Simulation summary

At the BEEF-vdW level, a (101) film of PtSi (about 8 Å thick, with Ni for the outermost Pt) shows a DOS near EF (about ±0.2 eV) of 0.308 states/eV per atom. According to r²SCAN, monoclinic NiPtGe2 (P21/m, monoclinic) has a DOS near EF (about ±0.2 eV) of 0.357 states/eV per atom.